Q: What does RPA+ on r²SCAN's orbitals give for migration of the F interstitial in diamond-cubic carbon (1+ charge state) (remark: The program warned of excitonic_instability at the lowest form or on the highest hop, so an electronic state may not be the lowest; At the highest saddle the closed shell isn't the lowest electronic state; If the spin changes on the way, to 2 unpaired electrons, the barrier in HSE06 could be as low as 4.49 eV; r2SCAN's gap at that k-point is only 0.18 eV in one structure, and the RPA is unsure at small gaps; not checked against measurements)?
A: The barrier to long-range migration in 3D is 4.34 eV.

Q: What does r²SCAN on a learned potential's paths give for Sc migration by the interstitial mechanism in Sc5Ge2Te2 (space group Cmce) (path: the easiest)?
A: The migration barrier E_m is 0.61 eV.

Task: estimate the CCSD(T) embedded in RPA+ result for migration of the Cl interstitial in 3C-carborundum (1- charge state) (remark: At the lowest form or the saddle a carrier is only weakly bound, and spreads over much of the supercell; The program warned of gap_may_close; The region's orbitals weren't clearly set apart from the rest in both structures, so the two regions may not be alike; The program warned of embedding_orbital_count_uncertain and gap_may_close; this method missed its lab check).
Answer: barrier to long-range migration in 3D 1.44 eV

Task: estimate the RPA+ on HSE06's orbitals result for migration of the Au interstitial in monoclinic hafnium dioxide (3+ charge state) (remark: In earlier runs, with structures that HSE06 relaxed itself, its barrier was 3.87 eV, so r2SCAN's may not suit this or the later methods; this method missed its lab check).
Answer: barrier to long-range migration in 3D 4.08 eV

Q: What does r2SCAN give for migration of the Ru interstitial in zinc-blende ZnS (neutral charge state, unpaired electrons: 2) (remark: this method missed its lab check)?
A: The barrier to long-range migration in 3D is 0.65 eV.

Q: What does HSE06 give for vacancy-mediated O self-diffusion in θ-aluminium oxide (2+ charge state) (remark: not checked against measurements)?
A: The hopping barrier ΔE_mig (single hop, 3rd shortest distance, d = 2.70 Å) is 2.86 eV.

Task: estimate the r2SCAN result for vacancy-mediated Ca self-diffusion in fluorite-type calcium difluoride (2- charge state) (remark: not checked against measurements).
Answer: activation energy for one nearest-neighbor hop (3.85 Å) 2.19 eV

Q: What does HSE06 give for migration of the Be interstitial in rutile titanium(IV) oxide (space group P4_2/mnm, #136) (2+ charge state)?
A: The E_m along [0 0 1] is 0.53 eV.

Q: What does CCSD(T) embedded in RPA+ give for migration of the Pd interstitial in aluminium arsenide (neutral charge state) (remark: The lowest form's or the saddle's largest moves, in the smaller cell and then in HSE06, add up to over 0.8 Å, so HSE06's value is less sure)?
A: The barrier to long-range migration in 3D is 0.27 eV.

Task: estimate the HSE06 result for migration of the P interstitial in hexagonal boron nitride (space group P6_3/mmc, #194) (1+ charge state, unpaired electrons: 2).
Answer: migration energy barrier E_m parallel to the (0 0 1) plane 0.10 eV

Task: estimate the HSE06 result for migration of the B interstitial in zinc telluride (1- charge state) (remark: this method missed its lab check).
Answer: barrier to long-range migration in 3D 0.79 eV

Task: estimate the RPA+ on r²SCAN's orbitals result for migration of the Ge interstitial in β-gallia (4+ charge state) (remark: In r2SCAN a form with the displaced host atom further from the guest, or the host further rearranged, lies up to 0.1 eV below the lowest compact form; this method missed its lab check).
Answer: E_m along [0 0 1] 0.90 eV

Task: estimate the CCSD(T) embedded in RPA+ result for migration of the Cl interstitial in zinc-blende boron monoarsenide (1+ charge state) (remark: The region's orbitals weren't clearly set apart from the rest in both structures, so the two regions may not be alike; The program warned of embedding_orbital_count_uncertain; this method missed its lab check).
Answer: barrier to long-range migration in 3D 1.58 eV

Task: estimate the HSE06 result for migration of the Cr interstitial in aluminium nitride (3+ charge state, unpaired electrons: 3) (remark: this method missed its lab check).
Answer: energy barrier for diffusion within the (0 0 1) plane 2.36 eV

Task: estimate the CCSD(T) embedded in RPA+ result for migration of the Ni interstitial in zircon-type hafnium(IV) silicate (2+ charge state, unpaired electrons: 2) (remark: this method missed its lab check).
Answer: E_m along [0 0 1] 0.81 eV

Q: What does RPA+ on HSE06's orbitals give for migration of the Au interstitial in zinc monoxide (1+ charge state) (remark: this method missed its lab check)?
A: The barrier to long-range migration in 3D is 1.10 eV.

Task: estimate the HSE06 result for migration of the Na interstitial in rutile tin(IV) oxide (1+ charge state) (remark: this method missed its lab check).
Answer: E_m along [0 0 1] 0.24 eV

Q: What does HSE06 give for migration of the Au interstitial in β-trisilicon tetranitride (space group P6_3/m, #176) (1+ charge state)?
A: The E_m along [0 0 1] is 0.22 eV.

Task: estimate the RPA+ on r²SCAN's orbitals result for S migration by the interstitial mechanism in GaP (zinc-blende, charge 0).
Answer: barrier to long-range migration in 3D 0.95 eV

Task: estimate the HSE06 result for migration of the Li interstitial in rhombohedral lanthanum aluminum oxide (space group R-3c, #167) (1+ charge state).
Answer: E_mig for 3D diffusion 0.56 eV

Task: estimate the RPA+ on r²SCAN's orbitals result for migration of the Al interstitial in bixbyite indium sesquioxide (3+ charge state) (remark: this method missed its lab check).
Answer: barrier to long-range migration in 3D 1.60 eV

Task: estimate the r2SCAN result for Si-vacancy-assisted migration of Si-site Bi in elemental silicon (1- charge state, unpaired electrons: 2) (remark: If the spin changes on the way, to 0 unpaired electrons, the barrier in r2SCAN could be as low as 1.65 eV; If the spin changes on the way, to 0 unpaired electrons, the barrier in HSE06 could be as low as 1.52 eV).
Answer: E_mig for 3D diffusion 1.94 eV

Q: What does r²SCAN on a learned potential's paths give for vacancy-mediated Pd self-diffusion in La2Pd4GaSn (space group P-3m1, #164) (path: the easiest)?
A: The migration barrier E_m is 1.04 eV.

Task: estimate the r2SCAN result for C migration by the interstitial mechanism in MgO (space group Fm-3m) (rock-salt, charge +4).
Answer: E_mig for 3D diffusion 2.61 eV